Computed values

Zr6MnTe2 (P-62m), ε_biax = -1.5% in the (10-10) plane; PBE; lattice constant c: 3.583 Å; density: 7.513 g/cm³; mean distance to the nearest neighbour: 2.806 Å; shortest distance from Zr to its first shell of neighbours: 2.601 Å; longest distance from Zr to its first shell of neighbours: 3.583 Å; strain normal to the (10-10) plane: 1.399 %
ordered PbGe0.5Sn0.5 (Pmm2); PBEsol (remark: doubtful); lattice constant c: 13.35 Å